{"formula": "Rb6Ca5In4Cl20", "sg": "P1", "xc": "r2SCAN+rVV10", "ΔEf [eV per atom]": -2.20}
{"formula": "Ba2ZrSe4", "sg": "P42/ncm", "xc": "r2SCAN+rVV10", "ΔEf [eV per atom]": -2.05}
{"formula": "Na2HfSe3", "sg": "P-31m", "xc": "r2SCAN+rVV10", "ΔEf [eV per atom]": -1.50}
{"formula": "Rb2Pt", "sg": "P63/mmc", "xc": "r2SCAN+rVV10", "ΔEf [eV per atom]": 0.03}